Calculated properties

crystal, symmetry, case, experiment, method, remark, result
Mn2BaF6, P-31m, -, -, DFT-HSE06, -, volume 17 A^3/atom
Ti3Hf3GeSi2, P-62m, -, -, PET-OMat-S (machine-learned potential), -, volume 17 A^3/atom
YSc4GaN6, P3m1, -, -, DFT-PBEsol, -, heat of formation -1.7 eV per atom
Cd6SSe3Te2, P3m1, -, -, DFT-HSE06, -, computed bandgap energy 0.0 eV
MgGeZnSe3, P3m1, -, -, TM, doubtful: the cell isn't fully relaxed, volume 20 A^3/atom
ZnGa2SnN4, Pm, -, -, DFT-r2SCAN, -, electron effective mass 0.11 m_0
Al4SnFe7, P-3m1, -, -, DFT-PBEsol, -, magnetic moment per atom 1.0 μB/atom
Al5Pt4Ir, P4/mmm, -, -, PET-OMat-S (machine-learned potential), -, lowest ω_opt(Γ) (< 0 if imaginary) 37.86 cm⁻¹
LiH2I, P21/m, +1.5% isotropic strain within the (001) plane, -, PET-MAD-S 1.6+D3(BJ) (machine-learned potential), -, energy relative to the unstrained structure 1.041 meV/atom; average of the two in-plane principal stresses (tension taken as positive) 0.557 GPa
AlZn2LiO4, I-42m, -, -, MACE-MPA-0 (machine-learned potential), -, heat of formation -2.2 eV per atom
Mg4SSe2Te, C222, -0.8% uniaxial strain along [001], -, DFT-HSE06, -, computed smallest direct gap 3.255 eV
NbRe, Cmmm, -, "Nb0.5Re0.5 (alloy, σ, P42/mnm): density 14.4 g/cm³", DFT-r2SCAN, -, density 14.38 g cm⁻³; average nearest-neighbor distance ⟨dNN⟩ 2.749 Å; a 3.178 Å; b-axis lattice constant 4.519 Å; unit-cell parameter c 4.487 Å; Re-site bond length averaged over the 8 nearest neighbours 2.756 Å
Ca2SrAs2, P-3m1, -, -, DFT-PBEsol, -, elastic modulus C13 28.67 GPa; elastic modulus C33 44.15 GPa; elastic modulus C44 32.47 GPa; ν_VRH 0.268; polycrystalline longitudinal elastic wave velocity vl 4.384 km s⁻¹; polycrystalline transverse sound velocity 2.469 km s⁻¹
V2PbO6, P-31m, -, -, DFT-PBEsol, -, volume 12 A^3/atom
alpha-Hf, -, -, -, DFT (LDA), -, lowest ω_opt(Γ) (< 0 if imaginary) 74.81 cm⁻¹
AlMn3, P63/mmc, using the Mn3Ga cell parameters, -, MS-PBEl, -, magnetic moment per atom 1.4 μB/atom